ThHf$_6$ZrO$_{16}$ (space group P$\bar{4}$2m, #111) was studied in r²SCAN, where its ε$_{misfit}$ on Ge(001) (best match with symmetry retained) equals 0.7 %, its MCIA on the germanium (001) substrate for mismatch up to 2% equals 32 Å², its in-plane strain for the best simple symmetry-conserving match to the germanium (001) substrate equals 0.7 % and its misfit strain for the best simple lattice match to Ge(001) equals 0.7 %.
Within r2SCAN+rVV10, CaF$_2$(110)/BiO$_2$(100), coincidence cell 3 is found to have a separation work of 0.668 J m⁻², a minimum atom–atom distance between film and substrate of 2.38 Å and an interface dipole Δ of -0.00745 eV.
Within r2SCAN+rVV10 with HSE06 band edges, a La$_2$O$_2$S(0001)/Au$_2$O$_3$(010) heterostructure is found to have a VBO (La$_2$O$_2$S relative to Au$_2$O$_3$) of 0.318 eV and a CBO (La$_2$O$_2$S relative to Au$_2$O$_3$) of 1.90 eV.
Within r2SCAN+rVV10, AgI(110)/SiC$_2$N$_4$(110) is found to have a separation work of 0.170 J m⁻², a minimum atom–atom distance between film and substrate of 2.17 Å and an interface dipole Δ of 0.229 eV.
Cr$_3$C(011)/rhombohedral LaAlO$_3$(11$\bar{2}$0) was studied in r2SCAN+rVV10, where its minimum atom–atom distance between film and substrate equals 2.02 Å and its interface dipole Δ equals 1.10 eV.
Within r²SCAN, LaY2BiTa2O12 (space group P2/c) is found to have a Young's modulus E of 164 GPa.
RbC$_9$ (space group P6/mmm, #191) (partner: Mg(0001)) was studied in r²SCAN, where its work of adhesion at the interface with Mg(0001) calculated with the r2SCAN functional equals 0.18 J m⁻², its wetting ratio W$_{ad}$/2γ with Mg(0001) (r²SCAN) equals 0.15 and its specific interfacial energy in contact with magnesium (0001) using the r2SCAN functional equals 0.57 J m⁻².
Within r2SCAN+rVV10, Al(100)/ZrCl$_2$(0001), coincidence cell 2 (remark: this method failed a lab check: work of separation) is found to have a separation work of 0.269 J m⁻².
Within r2SCAN+rVV10 with HSE06 band edges, Fm-3m BaO(100) on P4/nmm SnO(001) is found to have a VBO (BaO relative to SnO) of -0.355 eV and a CBO (BaO relative to SnO) of 2.63 eV.
Within r2SCAN+rVV10, P-3m1 La2O2S(0001) on R-3m Ge4As2Te7(0001) is found to have a separation work of 0.444 J m⁻², a minimum atom–atom distance between film and substrate of 3.20 Å and an interface dipole Δ of -0.312 eV.
a GaAs$_{1-x}$P$_x$ (x = 0.1875)/In$_x$Al$_{1-x}$P (x = 0.5) heterostructure, (001) orientation, at the in-plane lattice constant of GaAs was studied in HSE06 + spin-orbit coupling, where its CBO (In$_{0.5}$Al$_{0.5}$P relative to GaAs$_{0.8125}$P$_{0.1875}$) equals 0.0448 eV, its VBO (GaAs$_{0.8125}$P$_{0.1875}$ relative to In$_{0.5}$Al$_{0.5}$P) equals 0.695 eV, its theoretical energy gap of GaAs$_{0.8125}$P$_{0.1875}$ equals 1.46 eV and its theoretical energy gap of In$_{0.5}$Al$_{0.5}$P equals 2.20 eV.
Within GGA-PBEsol, YBiHf$_2$O$_8$ (space group P2, #3) is found to have a volume per atom of 13 Å3/atom.
Within r2SCAN+rVV10 with HSE06 band edges, 1L-PtTeS/1L-PtTeSe (remark: this method failed a lab check: barrier for holes) is found to have a VBO (PtTeSe relative to PtTeS) of 0.669 eV.
a MgO(100)/cubic C(111) heterostructure was studied in r2SCAN+rVV10 with HSE06 band edges, where its VBO (MgO relative to C) equals -2.13 eV and its CBO (MgO relative to C) equals -0.737 eV.
Nb$_2$Be (space group I4/mcm, #140) was studied in r²SCAN, where its volume per atom equals 15 Å3/atom.
Within r2SCAN+rVV10, GaS(0001)/Ge$_2$Sb$_2$Te$_5$(0001) is found to have a separation work of 0.216 J m⁻², a minimum atom–atom distance between film and substrate of 3.67 Å and an interface dipole Δ of -0.00981 eV.